DFT results

Y<sub>8</sub>As<sub>4</sub>PSe<sub>3</sub> (R-3m), neutral Y vacancy defect (next to 3 As, 1 P and 2 Se), periodic cell with 32 atoms by r²SCAN → density of states N(E) averaged over approximately E<sub>F</sub> ± 0.4 eV 0.188 states/eV per atom
La<sub>5</sub>Cu<sub>4</sub>Zn intermetallic (P4/mmm), (1 1 0) slab, 10.2 Å thick film by PBEsol → E<sub>vac</sub> − E<sub>F</sub> 2.82 eV
LaYSeS (R3m), (11-20) surface, 16.1 Å film by r²SCAN → density of states N(E) averaged over approximately E<sub>F</sub> ± 0.2 eV 0.580 states/eV per atom
Zr5MnSb2 (I4/mcm) by PBEsol → a-axis length 11.00 Å, c-axis lattice parameter 5.442 Å, crystallographic density D<sub>x</sub> 7.609 g/cm3, mean nearest-neighbour distance 2.771 Å, smallest interatomic separation 2.721 Å
rubidium sodium lead arsenide (RbNaPb<sub>2</sub>As<sub>2</sub>) (P3m1), substitutional Bi on the Pb site (site 2 of 2), 1 of 8 replaced by r²SCAN → a-axis length 4.307 Å, c-axis lattice parameter 12.07 Å, mean distance between the dopant and its 3 nearest neighbours 2.811 Å, relative variation of the volume per atom 0.922 %
disodium diselenide (NaSe) (P6<sub>3</sub>/mmc) by GW (G0W0@r2SCAN) → calculated E<sub>gap</sub> 2.15 eV
lithium barium bismuth oxide (LiBa<sub>4</sub>Bi<sub>3</sub>O<sub>12</sub>) (Im-3m) by PBEsol → mean atomic volume 15.2 A^3/atom
MgTa<sub>2</sub>Pd<sub>9</sub> intermetallic (P4/mmm), neutral Ta on the Pd site (site 3 of 4), 24-atom supercell, elemental reference states by PBEsol → formation enthalpy 1.17 eV
rutile-type iridium(IV) oxide, substitutional Zn on the Ir site, 1 of 8 replaced by LDA → density of states N(E) averaged over approximately E<sub>F</sub> ± 0.4 eV 0.480 states/eV per atom
ZnAl intermetallic (P4/nmm), neutral Zn on the Al site, Zn-rich case, periodic cell with 32 atoms by HSE06 (remark: doubtful: it includes the strain energy of another functional's geometry) → formation enthalpy 0.17 eV
MnRuIrGe (F-43m) by PET-OMat-S (machine-learned potential) (remark: without LO-TO splitting) → top zone-centre optical mode 242 1/cm
titanium zirconium tantalum selenide (TiZrTaSe<sub>6</sub>) (R3), nanosheet, 1L nanosheet by r2SCAN+D3(BJ) → mean nearest-neighbour distance 2.591 Å, vertical distance between the top and bottom atoms 3.152 Å, a-axis length 6.254 Å